Computed values

| Formula | Symmetry | Case | Method | Mean in-plane tensile surface stress [N/m] |
|---|---|---|---|---|
| HoHg₃ | P6₃/mmc, hexagonal | (101̄1) face, outermost layer 2 Hg, subsurface HoHg | r²SCAN | 1.6 |
| Fe₂AlB₂ MAB phase | - | (001) face, outermost layer a half layer of AlB₂, subsurface 2 Fe | r²SCAN | 2.4 |
| Bi4In2S9 | P-3c1 | (0001) surface, ending in Bi over 3 S and In | r2SCAN+rVV10 | 0.8 |
| ZnMnO₃ | R3̄, rhombohedral | (0001) face, outermost layer Zn, subsurface 3 O | r2SCAN+U | -1.2 |
| Y₃Zn₉Al₂ | Immm, orthorhombic | (100) face, outermost layer Y₃Zn₉Al₂, subsurface Y₃Zn₉Al₂ | r²SCAN | 1.7 |
| ScAlCO | P6₃mc, hexagonal | (101̄0) face, outermost layer a half layer of Al₂O₂, subsurface ScC | r²SCAN | 1.4 |
| YSc | Pmma, orthorhombic | (101) face, outermost layer Sc, subsurface Y | r²SCAN | 0.5 |
| CuAgGa4 | P4/mmm | (100) surface, ending in half a plane of CuGa2 over AgGa2 | r²SCAN | 0.3 |
| CaFe4Al8 | I4/mmm | (110) surface, ending in half a plane of CaFe2 over 2 Al | r²SCAN | 0.6 |
| SrN₂ | I4/mmm, tetragonal | (101) face, outermost layer a half layer of Sr, subsurface N | r²SCAN | -0.1 |
| SrZnSi | P6₃/mmc, hexagonal | (101̄1) face, outermost layer a half layer of Sr, subsurface Zn | r²SCAN | 0.1 |
| InSbS₃ | Pnma, orthorhombic | (001) face, outermost layer S, subsurface Sb | r2SCAN+rVV10 | 0.3 |
| BaCo2Ge2 | I4/mmm | (101) surface, ending in Ge over Co | r²SCAN | -0.1 |
| Nb2CoSi2 | Immm | (112) surface, ending in Si over Nb | r²SCAN | 1.4 |
| TmRhGe | Pnma, orthorhombic | (100) face, outermost layer a half layer of Tm, subsurface Rh | r²SCAN | 1.6 |
| TaFeRu₂ | Fm3̄m, cubic | (111) face, outermost layer a half layer of Fe, subsurface Ru | r²SCAN | 1.9 |
| Sm | Fm-3m | (110) surface, ending in Sm over Sm | r²SCAN | 1.1 |
| LaRhSi₂ | Cmcm, orthorhombic | (110) face, outermost layer La, subsurface Si | r²SCAN | 1.6 |
| PdSe | P42/m | (100) surface, ending in half a plane of Pd over 2 Se | r²SCAN | 0.4 |
| Ca₁₉In₈N₇ | Fm3̄m, cubic | (100) face, outermost layer In₄N, subsurface 5 Ca | r²SCAN | 0.9 |
| Y₂S₃ | Pnma, orthorhombic | (100) face, outermost layer S, subsurface Y and S | r²SCAN | 0.1 |
| Zr5AlSn2 | I4/mcm | (101) surface, ending in Zr over Sn | r²SCAN | 1.0 |
| Pd₃B | Pnma, orthorhombic | (010) face, outermost layer Pd, subsurface PdB | r²SCAN | 1.9 |
| Sr2As | I4/mmm | (110) surface, ending in half a plane of Sr over SrAs | r2SCAN+rVV10 | 0.7 |
| CaAuIn | Pnma, orthorhombic | (210) face, outermost layer Au, subsurface Ca | r²SCAN | 0.6 |
| CsCuUSe₃ | Cmcm, orthorhombic | (010) face, outermost layer Cs, subsurface 2 Se | r2SCAN+rVV10 | 0.0 |
| SmAu₂In | Fm3̄m, cubic | (100) face, outermost layer a half layer of Au, subsurface SmIn | r²SCAN | 0.5 |
| B2 GdCu | - | (100) face, outermost layer a half layer of Cu, subsurface Gd | r²SCAN | 0.6 |
| YNi₂Ge₂ | I4/mmm, tetragonal | (101) face, outermost layer a half layer of Y, subsurface Ni | r²SCAN | 0.9 |
| YPd | Cmcm, orthorhombic | (001) face, outermost layer YPd, subsurface YPd | r²SCAN | 0.5 |
| Y₆Ir₂O | P2₁/c, monoclinic | (001) face, outermost layer a half layer of O, subsurface 2 Y | r²SCAN | 0.1 |
| PuIr2Si2 | P4/nmm | (100) surface, ending in PuIr2Si2 over PuIr2Si2 | r²SCAN | 2.5 |